Simulation summary

| Crystal | Space group | System | experiment | Theory | Remark | Result |
|---|---|---|---|---|---|---|
| ordered Zr0.5Ti0.5Si | P21/m, #11 | - | - | PBE | doubtful: it includes the strain energy of another functional's geometry | ΔHf -0.83 eV per atom |
| antifluorite Mg2Sn | Fm-3m | - | - | PBE | doubtful | DOS within ~0.2 eV of EF 0.080 states/eV per atom |
| Br3 Cl3 Cs1 Pt1 Rb1 | R3m, #160 | - | - | PET-OMAD-S (machine-learned potential) | - | ΔHf -1.24 eV per atom |
| Ag1 Cu1 In4 | I422, #97 | - | - | PET-OMAD-S (machine-learned potential) | without LO-TO splitting | highest optical phonon frequency at Γ 180 cm-1 |
| Al3GaBAs5 | R3m | - | - | PBE | doubtful: the cell and its end members may not have kept one structure | energy relative to the composition-weighted average of Ga4BAs5 and Al4BAs5 in their R3m forms 4.861 meV/atom |
| Bi2 Te3 | R-3m, #166 | nanosheet, 1 layer thick | Bi2 Te3 (R-3m): electron affinity = 5.2 eV | PBE+D3(BJ) | - | conduction band minimum below the vacuum level 4.29 eV |
| C1 Ca4 I2 Te1 | C2/m, #12 | - | - | PBE | - | ΔHf -1.04 eV per atom |
| Ga4 Pb1 Si1 | R3m, #160 | arsenic on the lead site (As_Pb), substitution level 1/4 | - | PBEsol | - | substitutional energy -0.39 eV |
| ordered CdS0.8Se0.2(11-20) slab | R3m, #160 | 6.2 Å thick film | - | PW91 | doubtful: it includes the strain energy of another functional's geometry | surface energy σ 0.43 J/m² |
| Ge3 N4 O2 Si1 | P1, #1 | - | - | MACE-MPA-0 (machine-learned potential) | - | volume per atom 13.7 A^3/atom |
| FeB-type TiB(001) slab | - | 6.8 Å thick film | - | PBEsol | - | DOS within ~0.2 eV of EF 0.806 states/eV per atom |
| Au(111) slab | - | 16.8 Å thick film | - | LDA | - | DOS within ~0.2 eV of EF 0.312 states/eV per atom |